Task: estimate the LAK on r²SCAN geometries result for the F-43m SiGe host with nitrogen incorporated at 0.926% of the germanium lattice positions (2.2×10²⁰ cm⁻³) (ordered alloy, neutral dopants in a periodic supercell, undoped r2SCAN lattice parameters, 3m site symmetry, without SOC) (remark: not checked against measurements).
Answer: energy of the L-point electron valley measured from the conduction-band edge, without doping 0.451 eV and dopant-induced change in the L-valley offset from the conduction band edge 0.052 eV

Task: estimate the HSE06 on r²SCAN geometries result for the F-43m SiGe host with manganese incorporated at 3.12% of the silicon lattice positions (7.3×10²⁰ cm⁻³) (ordered alloy phase, periodic dopants in the neutral charge state, undoped r2SCAN lattice vectors, spin-orbit effects omitted) (remark: not checked against measurements).
Answer: energy of the L-point electron valley measured from the conduction-band edge, without doping 0.427 eV and dopant-induced change in the L-valley offset from the conduction band edge 0.028 eV

Q: What does r²SCAN give for the F-43m GaSb host with indium incorporated at 3.12% of the gallium lattice positions (5.5×10²⁰ cm⁻³) (periodic impurity array (q = 0), undoped r2SCAN+rVV10 latt. params., w/o SOC) (remark: not checked against measurements)?
A: The energy of the L-point electron valley measured from the conduction-band edge, without doping is 0.194 eV, the dopant-induced change in the L-valley offset from the conduction band edge is -0.010 eV, the energy separation of the Δ valley at 0.81 ΓX from the conduction band edge in the undoped material is 0.557 eV and the change in E_valley − Ec on doping for the conduction valley at k = 0.81 ΓX is -0.018 eV.

Q: What does r²SCAN give for the F-43m GaAs host with thallium incorporated at 3.12% of the gallium lattice positions (6.9×10²⁰ cm⁻³) (periodic neutral impurities, r2SCAN lattice of the undoped host, spin-orbit coupling neglected) (remark: not checked against measurements)?
A: The energy of the L-point electron valley measured from the conduction-band edge, without doping is 0.409 eV and the dopant-induced change in the L-valley offset from the conduction band edge is 0.001 eV.

Q: What does LAK on r²SCAN geometries give for the F-43m ZnTe host with sodium incorporated at 3.12% of the zinc lattice positions (5.6×10²⁰ cm⁻³) (periodic impurity array (q = 0), undoped r2SCAN+rVV10 latt. params., w/o SOC) (remark: not checked against measurements)?
A: The energy of the L-point electron valley measured from the conduction-band edge, without doping is 0.255 eV and the dopant-induced change in the L-valley offset from the conduction band edge is 0.010 eV.

Task: estimate the r²SCAN result for the F-43m ZnTe host with gallium incorporated at 3.12% of the zinc lattice positions (5.6×10²⁰ cm⁻³) (periodic impurity array (q = 0), undoped r2SCAN+rVV10 latt. params., w/o SOC) (remark: not checked against measurements; its carriers are neither clearly free nor bound).
Answer: energy of the L-point electron valley measured from the conduction-band edge, without doping 0.355 eV

Q: What does r²SCAN give for ZnTe (F-43m) with P on 6.25% of the Te sites (1.1×10²¹ cm⁻³) (periodic array of neutral dopants, at the undoped r2SCAN+rVV10 lattice, no spin-orbit coupling) (remark: not checked against measurements)?
A: The energy of the L-point electron valley measured from the conduction-band edge, without doping is 0.355 eV and the dopant-induced change in the L-valley offset from the conduction band edge is 0.037 eV.

Task: estimate the TASK on r²SCAN geometries result for crystalline GaSb (F-43m) containing 6.25 C_Sb impurities per hundred Sb sites (1.1×10²¹ cm⁻³) (periodic impurity array (q = 0), undoped r2SCAN+rVV10 latt. params., w/o SOC) (remark: not checked against measurements).
Answer: energy of the L-point electron valley measured from the conduction-band edge, without doping 0.225 eV, dopant-induced change in the L-valley offset from the conduction band edge 0.371 eV and energy separation of the Δ valley at 0.81 ΓX from the conduction band edge in the undoped material 0.683 eV

Task: estimate the TASK on r²SCAN geometries result for the F-43m GaSb host with mercury incorporated at 3.12% of the gallium lattice positions (5.5×10²⁰ cm⁻³) (periodic impurity array (q = 0), undoped r2SCAN+rVV10 latt. params., w/o SOC) (remark: not checked against measurements).
Answer: energy of the L-point electron valley measured from the conduction-band edge, without doping 0.225 eV, dopant-induced change in the L-valley offset from the conduction band edge -0.001 eV, energy separation of the Δ valley at 0.81 ΓX from the conduction band edge in the undoped material 0.684 eV and change in E_valley − Ec on doping for the conduction valley at k = 0.81 ΓX -0.002 eV

Q: What does HSE06 on r²SCAN geometries give for crystalline SiGe (F-43m) containing 6.25 Zn_Ge impurities per hundred Ge sites (1.5×10²¹ cm⁻³) (ordered alloy phase, periodic dopants in the neutral charge state, undoped r2SCAN lattice vectors, spin-orbit effects omitted) (remark: not checked against measurements)?
A: The energy of the L-point electron valley measured from the conduction-band edge, without doping is 0.426 eV and the dopant-induced change in the L-valley offset from the conduction band edge is 0.046 eV.

Q: What does TASK on r²SCAN geometries give for GaAs (F-43m) with Sn on 3.12% of the As sites (6.9×10²⁰ cm⁻³) (periodic array of neutral dopants, at the undoped r2SCAN lattice, no spin-orbit coupling) (remark: not checked against measurements)?
A: The energy of the L-point electron valley measured from the conduction-band edge, without doping is 0.337 eV and the dopant-induced change in the L-valley offset from the conduction band edge is 0.007 eV.

Task: estimate the LAK on r²SCAN geometries result for the F-43m AlSb host with tin incorporated at 3.12% of the aluminum lattice positions (5.4×10²⁰ cm⁻³) (periodic impurity array (q = 0), undoped r2SCAN+rVV10 latt. params., w/o SOC) (remark: not checked against measurements; its carriers are neither clearly free nor bound).
Answer: energy of the L-point electron valley measured from the conduction-band edge, without doping 0.216 eV and CBM-referenced Gamma-valley energy of the dopant-free host 0.706 eV

Task: estimate the TASK on r²SCAN geometries result for GaAs (F-43m) with B on 3.12% of the Ga sites (6.9×10²⁰ cm⁻³) (periodic array of neutral dopants, at the undoped r2SCAN lattice, no spin-orbit coupling) (remark: not checked against measurements).
Answer: energy of the L-point electron valley measured from the conduction-band edge, without doping 0.337 eV and dopant-induced change in the L-valley offset from the conduction band edge 0.086 eV

Task: estimate the TASK on r²SCAN geometries result for the F-43m GaSb host with carbon incorporated at 1.56% of the antimony lattice positions (2.7×10²⁰ cm⁻³) (periodic impurity array (q = 0), undoped r2SCAN+rVV10 latt. params., w/o SOC) (remark: not checked against measurements).
Answer: energy of the L-point electron valley measured from the conduction-band edge, without doping 0.217 eV, dopant-induced change in the L-valley offset from the conduction band edge 0.064 eV, energy separation of the Δ valley at 0.81 ΓX from the conduction band edge in the undoped material 0.670 eV and change in E_valley − Ec on doping for the conduction valley at k = 0.81 ΓX 0.130 eV

Q: What does LAK on r²SCAN geometries give for ZnTe (F-43m) with Al on 6.25% of the Zn sites (1.1×10²¹ cm⁻³) (periodic array of neutral dopants, at the undoped r2SCAN+rVV10 lattice, no spin-orbit coupling) (remark: not checked against measurements)?
A: The energy of the L-point electron valley measured from the conduction-band edge, without doping is 0.256 eV and the dopant-induced change in the L-valley offset from the conduction band edge is -0.010 eV.